DFT results

the gas-phase reaction Hf(N(CH3)2)3Cp + cyclo[NHSiH2NHSiH2] → Hf(NHSiH2NHSiH2(cyclo[CHCHCHCHCH]))(N(CH3)2)3, second reactant: a molecular model of a silazane ring of two Si; surface modeled: silicon nitride; ωB97M-V//ωB97X-D3(BJ) (remark: not checked against measurements; another of the model's groups binds in the highest saddle, which may lie too low; a structure keeps a stray imaginary mode; part of the path wasn't followed, so the barrier may be higher); ΔH‡(298 K) relative to separated reactants on the singlet surface 66.2 kJ mol⁻¹
(101) surface of α-cristobalite SiO₂ with a single-silanol density of 4.9 nm⁻², intact adsorbed AlEt2Cl, surface coverage 0.61 nm⁻²; r2SCAN on r2SCAN+rVV10 geometries; vacuum-level shift upon adsorption (vs. the adsorbate-free surface) 0.20 eV
amorphous In-Zn oxide (In:Zn = 1:5), Zn atom (bonded to 4 O; 2.53 Å from the defect) at an O vacancy holding two H (charge +2; as one H on metal and a hydroxyl; the missing O was bonded to 4 Zn; nearest metals Zn at 1.9 Å, Zn at 2.0 Å, Zn at 2.2 Å, Zn at 2.4 Å and Zn at 2.7 Å); LAK on r2SCAN geometries (remark: such values missed their lab check; a learned potential made the glass); nuclear quadrupole coupling constant C_Q of ⁶⁷Zn 14.3 MHz
surface-hydroxylated (0001) α-Al₂O₃ (areal density of bridging OH = 15.3 nm⁻²), N atom (in C9H17N2Zr; bonded to 2 C and Zr; one of 2 alike) of the adsorbed product of the step O-H* + ZrCp(NMe2)3 → O-Zr(C5H5)(NMe2)2* + HNMe2, surface coverage 0.73 nm⁻²; r2SCAN ΔSCF on r2SCAN+rVV10 geometries (remark: not checked against measurements; the product may have lower forms); core-electron binding-energy shift, N 1s, relative to N bonded to 2 C and Zr in ZrCp(NMe2)3 gas, averaged over 3 such sites -1.59 eV; initial-state part of the N 1s shift (relative to N bonded to 2 C and Zr in gaseous ZrCp(NMe2)3, a mean over 3 such atoms) -0.97 eV; final-state (screening) part of the N 1s shift (relative to N bonded to 2 C and Zr in gaseous ZrCp(NMe2)3, a mean over 3 such atoms) -0.62 eV
wurtzite GaN (space group P63mc), B on Ga's site next to interstitial Be, charge +2; DFT (r2SCAN) (remark: such values missed their lab check, which had only other elements); Ga 2p binding-energy shift from the defect-free crystal in the initial-state approximation (average of 2 atoms 2.9 Å from the defect center) 1.48 eV; Ga 2p binding-energy shift from the defect-free crystal in the initial-state approximation (average of 2 atoms 3.1 Å from the defect center) 1.06 eV; Ga 2p E_B(defective) − E_B(pristine) in the initial-state picture for an atom 3.2 Å from the defect centre 0.91 eV; Ga 2p E_B(defective) − E_B(pristine) in the initial-state picture for an atom 3.5 Å from the defect centre 0.92 eV; Ga 2p binding-energy shift from the defect-free crystal in the initial-state approximation (average of 2 atoms 3.6 Å from the defect center) 0.76 eV
wurtzite aluminum nitride, Na dopant on an Al site (Na_Al), charge +1, spin 3/2, about C3v symmetry, nucleus: Al with 4 N at 1.86 to 1.90 Å, 3.22 Å from the atom with the most spin, mean of 3 alike; DD-PBE0 on HSE06 geometries (remark: the isotropic part lacks core polarization); ²⁷Al isotropic hyperfine coupling constant -3.71 MHz; axial part b of the aluminum-27 hyperfine interaction (A∥ = A_iso + 2b) 0.22 MHz
V_O defect in amorphous In-Ga-Zn oxide, In/Ga/Zn = 3/1/1, independent structural model 6 with 168 atoms; HSE06 + transition-state theory with r2SCAN prefactors (remark: a learned potential made the glass; not checked against measurements); lg(D / cm² s⁻¹) at 100 °C for q = +2 -22.8
Ta(CH₃)₃Cl₂* → Ta(CH₃)₂Cl₂* + CH₃* on Cl-precovered, Si-terminated TaSi₂(101̄2) (7.9 Cl/nm²), slab area 1.53 × 10⁻¹⁴ cm² per cell; optB88-vdW//rev-vdW-DF2 (remark: the same calculation in rev-vdW-DF2 missed its lab check on clean surfaces' barriers; the surface itself rearranges; counts from the reactant's rearranged layer; the top may be too high, as its layer is in a higher form than the reactant's; may include a further rebuilding of the surface; DFT didn't follow the whole path); E_TS relative to the gas-phase reactant 0.31 eV
β-Si₃N₄(0001) with surface densities of 6.0 nm⁻² for NH₂ and 6.0 nm⁻² for NH, band of the skeletal bend at C bonded to O and Ru (mixed with the antisymmetric Ru-C stretch of C bonded to O and Ru; skeletal bend at Ru bonded to six C and N; the lower in wavenumber of 2 such; one mode per cell) at the reacting site after the step Ru(chd)(CO)3 → Ru(chd)(CO)2* + CO (chd = 1,3-cyclohexadiene), computational cell 1.5 nm² in area; rev-vdW-DF2 (remark: such values missed their lab check in r2SCAN+rVV10; the product may have lower forms); band position (harmonic approximation) 438 cm-1
carbon-depositing step CNH₂* → NH₂* + C* on aluminum-terminated NiAl(100); RPBE//rev-vdW-DF2 (remark: not checked against measurements); reaction energy with each species adsorbed separately -2.12 eV
gallium phosphide (space group F4̄3m, #216), Ni interstitial at the P-core 90° Shockley partial dislocation, Burgers vector 1/6⟨112⟩, line along ⟨110⟩, glide plane (111), core structure: glide set, with the double-period reconstruction, one defect per 15.4 Å of line; DFT (r2SCAN) (remark: not checked against measurements); charge transition level ε(+1/0) in the bulk, relative to the VBM 0.22 eV
titanium disilicide (space group Cmcm, #63), solute Y atoms, chemical-potential range limited by precipitation of the pure elements or by vacancies forming spontaneously, without other compounds as competing phases; DFT (r2SCAN) (remark: this method missed its lab check; this route is in doubt); equilibrium E_a for Ti-vacancy-assisted diffusion from the ground-state site, Ti-rich 8.22 eV; Si-rich equilibrium activation enthalpy of diffusion via V_Ti, with its most stable site as the zero of energy 6.81 eV